DFT results

According to r2SCAN, MgZrPt2Zn2 (P-3m1) has an Im ε_inter at ħω = 3 eV of 13 and an Im ε_inter at ħω = 5 eV of 9.5. According to r2SCAN, Ba3Zn4Al2 (C2/m) has a density of states at the Fermi level of 0.60 per eV per atom.